{"formula": "BuNH2 adsorbed on amorphous Si3N4 with 4.3 NH2 and 4.3 NH per nm²", "case": "coverage 0.86 per nm², intact", "xc": "r2SCAN+rVV10", "remark": "one small patch, and a learned potential made the glass; the surface is metastable, as it has a lower form; a bond of the surface opens", "shortest N(adsorbate)-Si(surface) bond length [Å]": 1.89, "minimum H···N distance of the N–H···N hydrogen bonds donated by the adsorbate [Å]": 1.89, "largest change in C-N bond length on adsorption [Å]": 0.030, "largest change in N-H bond length on adsorption [Å]": 0.030}
{"formula": "NO adsorbed on the Si-terminated (112) surface of tetragonal MoSi2", "xc": "rev-vdW-DF2", "remark": "the surface itself rearranges", "shortest adsorbate-to-substrate N–Si bond distance [Å]": 1.76, "shortest adsorbate-to-substrate O–Si bond distance [Å]": 1.74, "d(N–O) in the adsorbate [Å]": 1.46}
{"formula": "CH3NH2 adsorbed on Si-terminated C49-TiSi2(021) (axes a < c < b)", "xc": "rev-vdW-DF2", "shortest adsorbate-to-substrate N–Si bond distance [Å]": 2.03, "d(C–H) in the adsorbate [Å]": 1.10, "d(C–N) in the adsorbate [Å]": 1.49, "d(N–H) in the adsorbate [Å]": 1.03}
{"formula": "pyridine adsorbed on amorphous SiO2 with 4.1 F per nm²", "case": "coverage 0.69 per nm², intact", "xc": "r2SCAN+rVV10", "remark": "one small patch, and a learned potential made the glass; the surface is metastable, as it has a lower form", "shortest N(adsorbate)-Si(surface) bond length [Å]": 2.09}
{"formula": "NH2 adsorbed on Si(110), with one H on each top Si atom", "case": "coverage 0.80 per nm², intact", "xc": "r2SCAN+rVV10", "remark": "at best metastable, as a reacted form is lower in r2SCAN+rVV10; a bond of the surface opens", "shortest N(adsorbate)-Si(surface) bond length [Å]": 1.78, "largest change in N-H bond length on adsorption [Å]": -0.008}
{"formula": "SiCl2N(CH3)2 adsorbed on Si-terminated CoSi2(111)", "xc": "rev-vdW-DF2", "shortest adsorbate-to-substrate N–Si bond distance [Å]": 2.00, "shortest adsorbate-to-substrate Si–Co bond distance [Å]": 2.23, "shortest Si-Si bond length at the adsorbate/surface interface [Å]": 2.69, "d(C–N) in the adsorbate [Å]": 1.49, "d(N–Si) in the adsorbate [Å]": 1.89, "longest Si-Cl bond length in the adsorbate [Å]": 2.12}
{"formula": "SiH2N(CH3)2 adsorbed on Ni/Si-terminated NiSi(010) (axes b < a < c)", "xc": "rev-vdW-DF2", "shortest adsorbate-to-substrate N–Si bond distance [Å]": 1.96, "shortest adsorbate-to-substrate Si–Ni bond distance [Å]": 2.32, "shortest Si-Si bond length at the adsorbate/surface interface [Å]": 2.40, "shortest adsorbate-to-substrate H–Ni bond distance [Å]": 1.59, "longest C-N bond length in the adsorbate [Å]": 1.50, "d(N–Si) in the adsorbate [Å]": 1.92}
{"formula": "NH adsorbed on the Co/Si termination of CoSi(100)", "xc": "rev-vdW-DF2", "shortest adsorbate-to-substrate N–Si bond distance [Å]": 1.80, "shortest adsorbate-to-substrate N–Co bond distance [Å]": 1.96, "d(N–H) in the adsorbate [Å]": 1.02}